Calculated properties

formula, space group, case, theory, result
PtNbSi, Pnma, "r²SCAN geometry, b < a < c setting", GGA-PBEsol, "(ρ₀λ)_a, constant mean free path 24.9 ×10⁻¹⁶ Ω m²; ρ₀λ product along b (constant mean free path approximation) 18.0 ×10⁻¹⁶ Ω m²; ρ₀λ product along c (constant mean free path approximation) 17.9 ×10⁻¹⁶ Ω m²; ρ×λ figure of merit (constant mean free path, from the isotropic average of the conductivity tensor) 19.8 ×10⁻¹⁶ Ω m²"
gaseous Mo(CO)6, -, -, PBE0-D3(BJ), electric dipole moment 0.00 D; HOMO energy -7.24 eV; calculated energy gap between the HOMO and LUMO 5.42 eV; zero-point vibration energy 130.7 kJ/mol; molar entropy in the standard state at 298 K 472 J/(mol K)